Computed values

1. MgZnO2 (Pmc2₁) with 6.25% Ge substitution for Mg (1.3×10²¹ cm⁻³), ordered alloy supercell, periodic charge-neutral doping, pristine r2SCAN lattice constants, SOC not included: LAK on r2SCAN geometries (remark: not checked against measurements; the valence band edge is ill-defined) calculated mean energy of the Ge s level in the gap (above the valence band edge) 1.50 eV, calculated bottom of the Ge s level in the gap (above the valence band edge) 1.34 eV, calculated top of the Ge s level in the gap (above the valence band edge) 1.54 eV, filling of the Ge s level in the gap 100 %, share on Ge of the Ge s level in the gap 30 %